DFT results

When Zn2Ge3O8 [C2/m] is calculated with DFT (r2SCAN), the nearest neighbours (Ge–O) is 1.85 Å and the nearest neighbours (Zn–O) is 1.95 Å.
When LiP5 [Pna21, no. 33] is calculated with DFT (r2SCAN), the nearest neighbours (P–P) is 2.18 Å and the nearest neighbours (Li–P) is 2.54 Å.
We ran DFT (r2SCAN) on BiGaGeO5 [C2/c, no. 15] and found that its nearest neighbours (Ge–O) is 1.74 Å, its nearest neighbours (Ga–O) is 1.88 Å and its nearest neighbours (Bi–O) is 2.16 Å.
When Pd23Pt6Sb [I4/mmm, no. 139] is calculated with DFT (r2SCAN), the nearest neighbours (Pd–Pd) is 2.71 Å, the nearest neighbours (Pd–Pt) is 2.73 Å and the nearest neighbours (Pt–Sb) is 2.76 Å.
We ran r2SCAN+rVV10 on MgBr2 [P-3m1, no. 164] and found that its nearest neighbours (Mg–Br) is 2.67 Å.
We ran r2SCAN+rVV10 on Ga7Te10 [R32, no. 155] and found that its nearest neighbours (Ga–Ga) is 2.47 Å and its nearest neighbours (Ga–Te) is 2.56 Å.
When NaMgAs [P4/nmm, no. 129] is calculated with DFT (r2SCAN), the nearest neighbours (Mg–As) is 2.68 Å and the nearest neighbours (Na–As) is 2.96 Å.
When GeTaF7 [P21, no. 4] is calculated with r2SCAN+rVV10, the nearest neighbours (Ta–F) is 1.86 Å and the nearest neighbours (Ge–F) is 1.95 Å.
We ran DFT (r2SCAN) on MgTeO4 [P2/c, no. 13] and found that its nearest neighbours (Te–O) is 1.84 Å and its nearest neighbours (Mg–O) is 2.02 Å.
When K2MnF5·H2O [P21/m, no. 11] is calculated with r2SCAN+U, the nearest neighbours (O–H) is 0.97 Å, the nearest neighbours (H–F) is 1.76 Å, the nearest neighbours (Mn–F) is 1.85 Å and the nearest neighbours (K–F) is 2.68 Å.
We ran r2SCAN+rVV10 on GeBr2F10 [P21/c, no. 14] and found that its nearest neighbours (Ge–F) is 1.74 Å and its nearest neighbours (Br–F) is 1.75 Å.
We ran r2SCAN+rVV10 on Cu2MgSiTe3S [Cm] and found that its nearest neighbours (Si–S) is 2.18 Å, its nearest neighbours (Cu–S) is 2.28 Å, its nearest neighbours (Mg–S) is 2.48 Å and its nearest neighbours (Si–Te) is 2.52 Å.